DFT results

## CsBaI3 (space group Pnma)
r2SCAN+rVV10 results
cell volume per atom: 48.2 Å³/atom

## tantalum monohydride (space group P3121)
r2SCAN results
cell volume per atom: 10.2 Å³/atom

## Hf17Pd17Sn16H4 (space group I-4)
r2SCAN results
cell volume per atom: 19.9 Å³/atom

## Ca2ErGa3 (space group Cmcm)
r2SCAN results
cell volume per atom: 24.8 Å³/atom